Within ωB97M-V//ωB97X-D3(BJ), the gas-phase dissociation VHEt3⁺ (rearranged) → VEt3⁺ (rearranged) + H (remark: not checked against measurements) is found to have an E_diss at 0 K of 2.91 eV. the gas-phase dissociation Se(NEt2)(OH)⁺ → Se(NEt2) + OH⁺ was studied in ωB97M-V//ωB97X-D3(BJ) (remark: not checked against measurements; the ion is at best metastable), where its E_diss at 0 K equals 7.96 eV. the gas-phase dissociation SnMe(NMe2)⁺ → SnMe + NMe2⁺ (rearranged) was studied in ωB97M-V//ωB97X-D3(BJ) (remark: not checked against measurements), where its E_diss at 0 K equals 0.93 eV. the gas-phase dissociation MnCp(CO)(NCMe)⁻ (rearranged) → Mn(CO)(NCMe) + Cp⁻ (NCMe: acetonitrile) was studied in ωB97M-V//ωB97X-D3(BJ) (remark: not checked against measurements; a ground state's spin is unsure; the ion may have a lower form; spin-contaminated), where its E_diss at 0 K equals 2.20 eV. the gas-phase dissociation AsH2(hmds)⁻ (in loosely held pieces) → AsH(hmds) + H⁻ (hmds: bis(trimethylsilyl)amido) was studied in ωB97M-V//ωB97X-D3(BJ) (remark: not checked against measurements), where its E_diss at 0 K equals 2.18 eV. Within ωB97M-V//ωB97X-D3(BJ), the gas-phase dissociation Mo(NtBu)2(NMe2)2⁺ → Mo(NtBu)2(NMe2) + NMe2⁺ (rearranged) (remark: not checked against measurements) is found to have an E_diss at 0 K of 1.95 eV. Within ωB97M-V//ωB97X-D3(BJ), the gas-phase dissociation InCl2(hfac)⁺ → InCl2 + hfac⁺ (rearranged) (hfac: hexafluoroacetylacetonato) (remark: not checked against measurements) is found to have an E_diss at 0 K of 3.96 eV. Within ωB97M-V//ωB97X-D3(BJ), the gas-phase dissociation W(CO)5(SMe2)⁺ → W(CO)5⁺ + Me2S (remark: not checked against measurements; far from the other functionals) is found to have an E_diss at 0 K of 2.32 eV.